Computed values

monoclinic K₆H₂Cl₃F (C2/m) | r2SCAN+rVV10 | electric field gradient Vzz at H -0.026 ×10²¹ V/m² | EFG asymmetry (H) 0.17 | magnitude of CQ(H) 0.0018 MHz | highest NQR transition frequency for H 0.0014 MHz | electric field gradient Vzz at F -0.49 ×10²¹ V/m² | EFG asymmetry (F) 0.90
Ti3Ta3Ir2 (R32) | r²SCAN | electric field gradient Vzz at Ti 2.43 ×10²¹ V/m² | EFG asymmetry (Ti) 0.07 | magnitude of CQ(Ti) 14.5 MHz | highest NQR transition frequency for Ti 3.10 MHz | electric field gradient Vzz at Ta 33.9 ×10²¹ V/m² | EFG asymmetry (Ta) 0.02